Computed values

With r2SCAN, we obtain for an O atom (bonded to 2 In, 1 Ga and 1 Zn; 3.62 Å from the defect) at interstitial H (charge -1; as a hydroxyl; nearest metals Zn at 2.2 Å, Zn at 2.4 Å, In at 2.8 Å, Ga at 2.9 Å and Zn at 3.1 Å) in a-InGaZnO₄ (remark: such values missed their lab check; a learned potential made the glass; metals trap two of the electrons, and in HSE06 such forms are almost never as stable as charge +1; includes a lasting rearrangement of the glass) an oxygen-17 quadrupolar coupling C_Q of -2.70 MHz and an EFG asymmetry parameter η of 0.79.
With PBEsol, we obtain for CSL Σ3 symmetric tilt grain boundary on (111), tilt axis [11̄0], in fcc Cu (remark: not checked against measurements) a W_sep of 3.30 J m⁻².
With rev-vdW-DF2, we obtain for the reaction 31/2 [NiCl2]2(g) + 55/4 SiH4(g) → Ni31Si12(s) + 7/4 SiCl4(g) + 55 HCl(g) (remark: this method missed its lab check, putting depositions too far uphill) a reaction energy from total electronic energies of -56.26 eV, a Gibbs free energy of reaction at 200 °C and 1 bar partial pressure of each gas of -67.78 eV, a Gibbs free energy of reaction at 300 °C and 1 bar partial pressure of each gas of -70.07 eV and a Gibbs free energy of reaction at 400 °C and 1 bar partial pressure of each gas of -72.41 eV.
Calculations on an ordered monolayer of the thiol C10H5F17S (R-SH → RS* + ½ H2, R = 1H,1H,2H,2H-perfluorodecyl) on bare (111)-oriented silver surface (packing density 2.78 molecules/nm², 1 per supercell) with rev-vdW-DF2 (remark: not checked against measurements; without the metal adatoms that real thiolates bind) yield an average reaction energy per adsorbate (uncoated surface and gas as reference, negative = favourable) of -1.35 eV and a ΔE_rxn per unit area (vs uncoated surface + gas, negative if exothermic) of -3.8 eV/nm².